{"compound": "TiZr2HfO8", "space_group": "Cmmm", "system": "neutral Ti-on-Zr antisite (Ti_Zr), supercell size: 24 atoms", "method": "PBE0", "computed width of the largest electronic gap close to EF [eV]": 4.851, "computed energy separation between the highest filled and lowest empty states [eV]": 4.851}
{"compound": "BiNa2SbO4", "space_group": "C2", "method": "HSE", "computed VBM–CBM gap [eV]": 2.05}
{"compound": "Al2AsSb", "space_group": "Cm", "method": "GGA-PBE", "unit-cell parameter a [Å]": 7.319, "unit-cell parameter b [Å]": 4.226, "cell parameter along the c axis [Å]": 7.334, "mass per unit volume [g/cm3]": 3.891, "⟨dNN⟩ [Å]": 2.540, "average distance between As and its 4 nearest neighbours [Å]": 2.537}
{"compound": "Zn2MgO3", "space_group": "I-4m2", "system": "neutral Mg-on-Zn antisite (Mg_Zn), -2.4% biaxial (001) strain, 30-atom supercell, elemental reference states", "method": "r²SCAN", "formation enthalpy [eV]": -2.43}
{"compound": "Cr2BaAs2", "space_group": "I4/mmm", "system": "Sr substituting for Ba (Sr_Ba), substitution level 1/5", "method": "GGA-PBE", "density of states within about 0.4 eV of the Fermi energy [states/eV per atom]": 0.648, "total spin magnetic moment of the cell [Bohr magnetons]": 0.000, "maximum local spin moment [Bohr magnetons]": 2.543}
{"compound": "GaIn3N4", "space_group": "P3m1", "system": "neutral vacant Ga site (Va_Ga), relative to the pure elements, supercell of 32 atoms", "method": "SevenNet-l3i5 (machine-learned potential)", "formation enthalpy [eV]": 6.67}
{"compound": "tetragonal yttrium oxide chloride", "space_group": "P4/nmm", "system": "neutral vacant Cl site (Va_Cl), relative to the pure elements, supercell of 24 atoms", "method": "GGA-PBEsol", "remark": "doubtful: it includes the strain energy of another functional's geometry", "formation enthalpy [eV]": 4.57}
{"compound": "nickel hexathiohypodiphosphate (NiPS3)", "system": "sheet", "method": "r²SCAN", "remark": "not the ground state", "maximum local spin moment [Bohr magnetons]": 1.393}
{"compound": "fcc copper (110)", "system": "t_film = 11.3 Å", "method": "LDA (VWN)", "density of states within about 0.2 eV of the Fermi energy [states/eV per atom]": 0.286}
{"compound": "Zn8SeS3Te4", "space_group": "I-4m2", "method": "GGA-PBEsol", "cell volume per atom [Å3/atom]": 23.8}
{"compound": "cobaltous oxide (CoO)", "system": "(001) film, ~12 Å thick, outermost Co replaced by Mn", "method": "GGA-PBEsol", "density of states within about 0.2 eV of the Fermi energy [states/eV per atom]": 1.110, "maximum local spin moment [Bohr magnetons]": 3.709}
{"compound": "tritantalum pentanitride (Ta3N5)", "system": "(001) film, ~10 Å thick", "method": "HSE06@PBE", "computed Eg^dir [eV]": 2.573}
{"compound": "Ga4As3N", "space_group": "P-43m", "method": "GGA-PBEsol", "modulus of rigidity (Hill average) [GPa]": 43.82, "aggregate Young's modulus Y (VRH) [GPa]": 112.0, "enthalpy of mixing ΔH_mix from the F-43m end members GaAs and GaN [meV atom⁻¹]": 200.6}
{"compound": "Co6ZrGe6 (10-11)", "space_group": "P6/mmm", "system": "t_film = 7.6 Å", "method": "r²SCAN", "density of states within about 0.2 eV of the Fermi energy [states/eV per atom]": 0.702}
{"compound": "Ti2Hf3N5", "space_group": "R-3m", "system": "Zr substituting for Hf (Zr_Hf) (site 1 of 2), 16.7% Zr substitution", "method": "GGA-PBE", "density of states within about 0.4 eV of the Fermi energy [states/eV per atom]": 0.378}
{"compound": "marcasite-type iron diselenide", "space_group": "Pnnm", "system": "neutral Se-on-Fe antisite (Se_Fe), supercell size: 24 atoms", "method": "PBEsol+U", "total spin magnetic moment of the cell [Bohr magnetons]": 16, "maximum local spin moment [Bohr magnetons]": 2.550}
{"compound": "NiMnCl2Br2", "space_group": "C2/m", "system": "sheet, 1 ML", "method": "r²SCAN+rVV10", "net magnetic moment μ [μ_B/atom]": 1.17}
{"compound": "Zn2Mg3O5 (100)", "space_group": "C2/m", "system": "t_film = 8.7 Å", "method": "PBE+D3(BJ)", "remark": "doubtful: it includes the strain energy of another functional's geometry", "surface energy [J m-2]": 3.00}
{"compound": "In2Ir (010)", "space_group": "Fddd", "system": "t_film = 10.0 Å", "method": "GGA-PBE", "density of states within about 0.2 eV of the Fermi energy [states/eV per atom]": 0.582}
{"compound": "2H-WTe2", "space_group": "P63/mmc", "method": "rev-vdW-DF2", "heat of formation [eV per atom]": -0.02, "experimental value": "WTe2 (Pmn21): formation enthalpy = -38 kJ/mol (single crystal, 298.15 K, fluorine combustion calorimetry)"}
{"compound": "Al5P2As3", "space_group": "R3m", "method": "SevenNet-0 (machine-learned potential)", "modulus of rigidity (Hill average) [GPa]": 35.79, "aggregate Young's modulus Y (VRH) [GPa]": 92.96, "second-order elastic constant C11 [GPa]": 131.1, "second-order elastic constant C12 [GPa]": 54.22, "second-order elastic constant C13 [GPa]": 47.23, "second-order elastic constant C33 [GPa]": 133.5}
{"compound": "GaAlYLaO6", "space_group": "R3", "method": "GGA-PBE", "computed width of the largest electronic gap close to EF [eV]": 4.523, "computed energy separation between the highest filled and lowest empty states [eV]": 4.523}
{"compound": "In4Al2As5Sb", "space_group": "Cm", "system": "neutral As vacancy (site 4 of 5), 36-atom cell", "method": "GGA-PBEsol", "remark": "doubtful", "total spin magnetic moment of the cell [Bohr magnetons]": 0.173, "maximum local spin moment [Bohr magnetons]": 0.012}
{"compound": "InAg4", "space_group": "P-6m2", "system": "neutral vacant In site (Va_In), supercell size: 40 atoms", "method": "r²SCAN", "remark": "doubtful", "density of states within about 0.4 eV of the Fermi energy [states/eV per atom]": 0.235}
{"compound": "Ta2HfC3", "space_group": "P-3m1", "method": "GGA-PBEsol", "unit-cell parameter a [Å]": 3.171, "cell parameter along the c axis [Å]": 15.60}
{"compound": "NaBiSSe", "space_group": "Pmn21", "system": "(100) surface, 8.4 Å film", "method": "PBE0@PBE", "electron affinity χ [eV]": 3.49}
{"compound": "AlBeB (110)", "space_group": "F-43m", "system": "t_film = 8.7 Å", "method": "r²SCAN", "density of states within about 0.2 eV of the Fermi energy [states/eV per atom]": 0.094}
{"compound": "InScYN3", "space_group": "I4mm", "method": "r²SCAN", "unit-cell parameter a [Å]": 3.328, "cell parameter along the c axis [Å]": 14.06}
{"compound": "ZnCdTi2O6", "space_group": "R3", "method": "SevenNet-0 (machine-learned potential)", "polycrystalline transverse sound velocity [km s⁻¹]": 2.862, "elastic Debye temperature θD [K]": 426.2}
{"compound": "Ca3SSe2", "space_group": "P-6m2", "system": "(11-20) surface, 6.1 Å film", "method": "GGA-PBE", "surface energy [J m-2]": 0.75}
{"compound": "AlIn2N3", "space_group": "P3m1", "system": "neutral In-on-Al antisite (In_Al) (site 2 of 2), supercell size: 36 atoms", "method": "r²SCAN", "computed width of the largest electronic gap close to EF [eV]": 0.519, "computed energy separation between the highest filled and lowest empty states [eV]": 0.519}
{"compound": "Mo6PtAl", "space_group": "Pm-3", "system": "neutral Pt-on-Al antisite, 32-atom cell, from the pure elements", "method": "GGA-PBEsol", "formation enthalpy [eV]": 0.69}